Task: estimate the PBEsol result for Li8In4AlGaAs2 [C2/m] (remark: doubtful: the cell and its end members may not have kept one structure).
Answer: mixing energy relative to Li4In2GaAs and Li4In2AlAs in the R-3m structure 0.729 meV/atom